Simulation summary

| Crystal | Symmetry | System | Method | Remark | Result | experimental value |
|---|---|---|---|---|---|---|
| monoclinic Cu₂ZnGeSe₃Te | Cm, No. 8 | - | PBEsol | - | volume 22.7 Å³ per atom | - |
| cubic NaCaTlSi | F4̄3m, No. 216 | - | PET-OMat-S (machine-learned potential) | - | shear modulus (Hill average) 9.73 GPa; Young's modulus (Hill average) 26.62 GPa; elastic constant C11 52.17 GPa; elastic constant C12 23.97 GPa; elastic constant C44 7.57 GPa; Poisson's ratio (Hill average) 0.367 | - |
| hexagonal SrHgAs | P6̄m2, No. 187 | on the lattice of SrAuAs | HSE06 | - | calculated band gap 0.00 eV | - |
| tetragonal GeS₂ | I4̄2d, No. 122 | - | HSE06 | - | calculated smallest direct gap 3.978 eV | - |
| tetragonal Au₅Zn₃ | P4/mmm, No. 123 | - | LDA | - | density of states within about 0.2 eV of the Fermi level 0.242 states/eV per atom | - |
| tetragonal MgNi₂Al | P4/mmm, No. 123 | - | LDA | - | volume 12.3 Å³ per atom | - |
| tetragonal Hf₅Hg₄Al | P4/mmm, No. 123 | - | PBEsol+SOC | - | calculated band gap 0.00 eV | - |
| orthorhombic CoPd | Pmma, No. 51 | at 20 GPa | r2SCAN | - | net magnetic moment 1.19 μB per atom | CoPd (phase not stated) at ambient pressure: saturation moment per atom 1.16 μB |
| monoclinic Fe₂Co₂Pd₅Au₃ | Cm, No. 8 | - | HSE06 | - | net magnetic moment 1.07 μB per atom | - |
| tetragonal Sr₂Zn₄Ga₃Sn | P4̄m2, No. 115 | - | PET-MAD-S 1.6 (machine-learned potential) | - | elastic constant C44 32.22 GPa; Poisson's ratio (Hill average) 0.262; longitudinal speed of sound in a polycrystal 3.971 km/s; transverse speed of sound in a polycrystal 2.254 km/s; elastic Debye temperature 270.3 K | - |
| TiPtSi2 | Pmmm | - | BLYP | doubtful: it includes the strain energy of another functional's geometry | formation energy -0.28 eV per atom | - |
| rhombohedral InAl₃BSb₅ | R3m, No. 160 | - | LDA | - | volume 27.2 Å³ per atom | - |